DFT results

Task: estimate the r²SCAN result for La₈Al₂Ge (space group C2/m).
Answer: calculated band gap 0.0 eV

Q: What does HSE06 give for Ag₂HgGeTe₂S₂ (space group C2)?
A: The calculated band gap is 1.1 eV.

Q: What does LDA give for Cd₈S₆TeSe (space group Pm) (remark: doubtful: the gap is so narrow that the bands may be crossed or inverted)?
A: The calculated band gap is 0.0 eV.

Task: estimate the HSE06 result for the (112̄0) facet of Sc₄SnC₂Se (space group P6̄m2) (slab thickness = 8.5 Å).
Answer: calculated band gap 0.4 eV

Task: estimate the HSE12 result for the (100) surface of SrPSe3 (space group P21/c) (11.5 Å film).
Answer: calculated band gap 3.3 eV

Q: What does r2SCAN-L give for the (100) facet of Tl₆SePo₂ (space group C2/m) (slab thickness = 8.9 Å)?
A: The calculated band gap is 0.0 eV.

Q: What does HSEsol give for the (110) facet of GaO (space group Imm2) (slab thickness = 11.5 Å)?
A: The calculated band gap is 0.0 eV.

Task: estimate the HSE12s result for Sc3CoCu2 (space group Cmmm).
Answer: calculated band gap 0.0 eV